Computed values

1. tetragonal Cr2FeGaN (P4/mmm, #123), neutral Cr-on-Fe antisite defect, 30-site supercell: r2SCAN meta-GGA net μ_spin per cell 42.59 Bohr magnetons, maximum site-projected spin moment 2.665 Bohr magnetons
2. (110)-oriented monoclinic V9Ir surface (C2/m, #12), 7.9 Å thick layer: r2SCAN+SOC calculated electronic band gap 0.00 eV
3. (100)-oriented orthorhombic V2HfMoO8 surface (Cmm2, #35), 9.8 Å thick layer: v2-sregTM work function φ 5.13 eV
4. tetragonal Pd9Cu2Zn (P4/mmm, #123), Cd substituting for Zn, 1 of 4 replaced: DFT (PBEsol) electronic density of states near the Fermi level (within about 0.4 eV) 0.908 states/eV per atom
5. (311)-oriented cubic BaB6 surface (Pm-3m, #221), 5.1 Å thick layer: r2SCAN+rVV10+SOC (remark: doubtful: it includes the strain energy of another functional's geometry) γ_surf 2.34 J m⁻²
6. orthorhombic Ca2SnS4 (Pbam, #55), neutral H in an interstitial position, 28-atom cell, μ_i = μ_i(pure element): LAK (remark: doubtful: it includes the strain energy of another functional's geometry) ΔE_f 0.94 eV
7. (010)-oriented monoclinic Sc6Sb5Se surface (C2/m, #12), 12.2 Å thick layer: DFT (PBEsol) γ_surf 1.16 J m⁻²
8. tetragonal MgC2 (P4_2/mnm, #136), Ir substituting for Mg, 1 of 16 replaced: r2SCAN meta-GGA net μ_spin per cell 1 Bohr magnetons